| Formula | Case | Functional | Remark | Result |
|---|---|---|---|---|
| amorphous Ga-Zn oxide (Ga:Zn = 1:5) | Zn atom (with a share of the trapped electrons; neighbours O at 1.97, 2.00 and 2.00 Å; nearest metal Zn at 2.35 Å; 4.81 Å from the defect) at interstitial H (charge -1; as a hydroxyl; nearest metals Zn at 2.4 Å, Zn at 2.5 Å, Zn at 2.6 Å, Zn at 2.6 Å and Zn at 2.8 Å) | HSE06 on r²SCAN geometries | such values missed their lab check; a learned potential made the glass; it may ionize in a larger cell; metals trap two of the electrons, and in HSE06 such forms are almost never as stable as charge +1; includes a lasting rearrangement of the glass | ⁶⁷Zn quadrupole coupling C_Q (eQV_zz/h) 6.1 MHz; electric-field-gradient (EFG) asymmetry η 0.59 |
| amorphous In-Zn oxide (In:Zn = 1:3) | Zn atom (bonded to 4 O; 2.63 Å from the defect) at interstitial H (charge -1; as a hydroxyl; nearest metals In at 2.5 Å, Zn at 2.5 Å, Zn at 2.6 Å, Zn at 2.6 Å and Zn at 2.7 Å) | DFT-r2SCAN | such values missed their lab check; a learned potential made the glass; it may ionize in a larger cell; metals trap two of the electrons, and in HSE06 such forms are almost never as stable as charge +1; includes a lasting rearrangement of the glass | ⁶⁷Zn quadrupole coupling C_Q (eQV_zz/h) 22.8 MHz; electric-field-gradient (EFG) asymmetry η 0.33 |
| amorphous In-Ga-Zn oxide (In:Ga:Zn = 5:1:3) | Zn atom (bonded to 4 O; 3.92 Å from the defect) at an O vacancy holding two H (charge 0; as two H on metals; the missing O was bonded to 2 In, 1 Ga and 1 Zn; nearest metals Zn at 2.1 Å, Ga at 2.1 Å, In at 2.2 Å, In at 2.3 Å and In at 3.4 Å) | HSE06 on r²SCAN geometries | such values missed their lab check; a learned potential made the glass | ⁶⁷Zn quadrupole coupling C_Q (eQV_zz/h) 18.8 MHz |
| a-InZnO (In:Zn = 1:5) | Zn atom (bonded to 5 O; 3.81 Å from the defect) at an O vacancy with one H 2.2 Å away (charge -1; as H on metal; the missing O was bonded to 4 Zn; the metals nearest to the vacant site are Zn at 1.6 Å, Zn at 1.6 Å, Zn at 1.9 Å, Zn at 2.3 Å and Zn at 3.4 Å) | HSE06 on r²SCAN geometries | such values missed their lab check; a learned potential made the glass; it may ionize in a larger cell; metals trap two of the electrons, and in HSE06 such forms are almost never as stable as charge +1; the sign means little, as η is near 1 | ⁶⁷Zn quadrupole coupling C_Q (eQV_zz/h) -8.1 MHz |
| a-GaZnO (Ga:Zn = 1:1) | Zn atom (bonded to 4 O; 3.48 Å from the defect) at interstitial H (charge -1; as a hydroxyl; nearest metals Ga at 2.5 Å, Zn at 2.6 Å, Zn at 2.8 Å, Zn at 2.8 Å and Ga at 3.1 Å) | HSE06 on r²SCAN geometries | such values missed their lab check; a learned potential made the glass; metals trap two of the electrons; includes a lasting rearrangement of the glass | ⁶⁷Zn quadrupole coupling C_Q (eQV_zz/h) 28.5 MHz |
| a-InZnO (In:Zn = 1:2) | Zn atom (bonded to 4 O at 1.83 to 2.07 Å), undefected host, quenched structure no. 6 | HSE06 on r²SCAN geometries | such values missed their lab check; a learned potential made the glass | ⁶⁷Zn quadrupole coupling C_Q (eQV_zz/h) -29.8 MHz |
| amorphous oxide with a metal composition of In:Ga:Zn = 2:1:2 | Zn atom (bonded to 4 O; 3.10 Å from the defect) at interstitial H (charge -1; as H on metal; nearest metals Ga at 1.7 Å, In at 1.8 Å, Zn at 3.0 Å, In at 3.0 Å and Zn at 3.1 Å) | DFT-r2SCAN | such values missed their lab check; a learned potential made the glass; usually not the lowest form at this charge; includes a lasting rearrangement of the glass | ⁶⁷Zn quadrupole coupling C_Q (eQV_zz/h) 20.9 MHz; electric-field-gradient (EFG) asymmetry η 0.49 |
| amorphous oxide with a metal composition of In:Ga:Zn = 5:1:6 | Zn atom (bonded to 4 O; 3.77 Å from the defect) at an O vacancy holding one H (charge +1; as H on metal; the missing O was bonded to 2 In and 1 Ga; nearest metals Ga at 1.8 Å, In at 2.5 Å, In at 2.5 Å, Zn at 3.2 Å and In at 3.6 Å) | HSE06 on r²SCAN geometries | such values missed their lab check; a learned potential made the glass | ⁶⁷Zn quadrupole coupling C_Q (eQV_zz/h) -22.1 MHz |
| amorphous oxide with a metal composition of In:Ga:Zn = 1:3:6 | Zn atom (bonded to 4 O at 1.94 to 2.10 Å), undefected host, quenched structure no. 6 | DFT-r2SCAN | such values missed their lab check; a learned potential made the glass; the sign means little, as η is near 1 | ⁶⁷Zn quadrupole coupling C_Q (eQV_zz/h) -14.6 MHz; electric-field-gradient (EFG) asymmetry η 0.94 |
| amorphous oxide with a metal composition of In:Ga:Zn = 2:1:3 | Zn atom (bonded to 4 O; 3.88 Å from the defect) at an O vacancy (charge 0; the missing O was bonded to 1 Ga and 2 Zn; nearest metals Ga at 1.4 Å, Zn at 1.5 Å, Zn at 2.1 Å, Zn at 3.1 Å and In at 3.5 Å) | LAK on r²SCAN geometries | such values missed their lab check; a learned potential made the glass | ⁶⁷Zn quadrupole coupling C_Q (eQV_zz/h) 14.0 MHz |
| amorphous oxide with a metal composition of In:Ga:Zn = 1:2:1 | Zn atom (with a share of the trapped electrons; neighbours O at 2.00, 2.06 and 2.16 Å; nearest metal Zn at 2.53 Å; 6.23 Å from the defect) at interstitial H (charge -1; as a hydroxyl; nearest metals Ga at 2.5 Å, In at 2.7 Å, In at 3.0 Å, Ga at 3.1 Å and Zn at 3.1 Å) | HSE06 on r²SCAN geometries | such values missed their lab check; a learned potential made the glass; it may ionize in a larger cell; metals trap two of the electrons, and in HSE06 such forms are almost never as stable as charge +1 | ⁶⁷Zn quadrupole coupling C_Q (eQV_zz/h) 19.9 MHz; electric-field-gradient (EFG) asymmetry η 0.87 |
| amorphous In-Ga-Zn oxide (In:Ga:Zn = 1:3:2) | Zn atom (bonded to 4 O; 2.63 Å from the defect) at an O vacancy holding two H (charge 0; as two H on metals; the missing O was bonded to 1 Ga and 3 Zn; nearest metals Zn at 1.7 Å, Zn at 2.0 Å, Ga at 2.3 Å, Zn at 2.9 Å and Ga at 3.2 Å) | HSE06 on r²SCAN geometries | such values missed their lab check; a learned potential made the glass | ⁶⁷Zn quadrupole coupling C_Q (eQV_zz/h) 23.9 MHz |